Computed values

gas-phase reaction AuI → Au + I | PBE0-D3(BJ) | Au-I bond length to the leaving ligand in the reactant 2.487 Å | total Wiberg-Mayer bond index to the leaving ligand 0.97 | relaxed bond stiffness (inverse compliance) of the bond being cleaved 199 N/m | net Bader charge on the leaving group in the reactant -0.11 e | unrelaxed electronic dissociation energy 253 kJ mol⁻¹